Crystal & Space group & Functional & Lowest optical phonon at the zone centre (negative if imaginary) [cm⁻¹] \\
\hline
In3Sn4 & C2/m & PET-OMAD-S (machine-learned potential) & 36.26 \\